Computed values

Task: estimate the HSE06 result for V_Si near the fully strained Si₀.₅Ge₀.₅/Si(001) heterointerface (Si side of interface 1, 7.5 Å in, site bound to 4 Si) (remark: one site in one model; this method missed its lab check).
Answer: 29Si isotropic hyperfine interaction at the main spin-bearing atom, charge state -1 -367.7 MHz

Task: estimate the r²SCAN result for a P-site vacancy with F added, near the interface of pseudomorphic In₀.₅Ga₀.₅As on InP(001) (in the InP, 2.3 Å away from interface 1) (remark: one site in one model; one charge is only metastable; includes a wider rearrangement of the stack; its depth differs with its charge; the same calculation in HSE06 missed its lab check).
Answer: 0/-1 trap level above the In₀.₅Ga₀.₅As valence band edge 0.98 eV, 0/-2 trap level above the In₀.₅Ga₀.₅As valence band edge 0.91 eV and -1/-2 trap level above the In₀.₅Ga₀.₅As valence band edge 0.83 eV